Formula, Space group, System, Functional, Remark, Substitution energy E_sub [eV]
trigonal diplatinum silicide (Pt2Si), P31m, "Mg at the Si position (Mg_Si) (site 1 of 2), 1 out of 9", MS-B86bl, -, 1.3
trigonal Mg2Cd4Se5Te, P3m1, "Be at the Mg position (Be_Mg) (next to 3 Se and 1 Te), 1 out of 8", PBEsol, -, 1.5
L12-ordered CoPt3, -, "Ga at the Pt position (Ga_Pt), 1 out of 24", SevenNet-l3i5 (machine-learned potential), -, -0.9
monoclinic Ag3In2GaSe6, C2, "Cd at the In position (Cd_In) (site 1 of 3), 1 out of 4", PBEsol, -, 0.6
tetragonal BeAg2SnSe4, I-42m, "B at the Be position (B_Be), 1 out of 4", r2SCAN, -, 2.2
HgZn2S3, R3m, "Cu substituting for Zn (site 1 of 2), 1 in 8", PBEsol, -, 1.5
rhombohedral Cd4Zn3Te7, R3m, "In at the Cd position (In_Cd) (site 1 of 4), 1 out of 12", r2SCAN+D4, doubtful: it includes the strain energy of another functional's geometry, 1.1
Heusler TiCu2Al, -, "Co at the Al position (Co_Al), 1 out of 8", TM, doubtful: it includes the strain energy of another functional's geometry, 1.1